Calculated properties

Calculations on one impact of a neutral 25 eV H atom on amorphous SiO2 with 4.1 Si-CH3 per nm² (incident along the normal, on a line that passes 0.98 Å from H 1.2 Å above the top and 1.54 Å from H 1.4 Å above the top, slab at 0 K, at the moment of the greatest force on the projectile) with RPBE on r²SCAN geometries (remark: not checked against measurements; one trajectory, not a mean; a learned potential made the glass) yield an E_pot relative to the resting slab plus the isolated projectile of 10.80 eV. Calculations on one impact of a neutral 15 eV Ar atom on clean Si(100)-p(2×2) asymmetric-dimer surface after addition of 13.5 F/nm² (straight down the normal, aimed 0.72 Å off the F atom sitting 1.0 Å above the top and 1.81 Å off the Si atom sitting 0.2 Å below the top, slab at 0 K, at the point of strongest force on the projectile) with r²SCAN+rVV10 on r²SCAN geometries (remark: not checked against measurements; one trajectory, not a mean) yield an E_pot relative to the resting slab plus the isolated projectile of 5.58 eV.